MgTlO6Br (P312, No. 149) was studied in SCAN, where its average DOS within approximately ±0.4 eV of the Fermi level equals 0.454 states/eV per atom.
Within PET-OMAD-S (machine-learned potential), BeZn2SeTe2 (P3m1) is found to have an elastic stiffness constant C44 of 24.41 GPa, a ν (Hill average) of 0.280, a speed of sound (longitudinal, polycrystalline) of 4.139 km/s, a speed of sound (shear waves, polycrystal) of 2.287 km/s and an elastic-constant Debye temperature TD of 262.6 K.
SrLaCu2Ge12 (I4/mmm, No. 139) ((100) biaxial strain, ε = -0.5%) was studied in DFT-r2SCAN, where its volume per atom equals 20.5 A^3/atom.
Within SevenNet-0 (machine-learned potential), NbMn8Co3 (P3m1) is found to have a B0 of 156 GPa.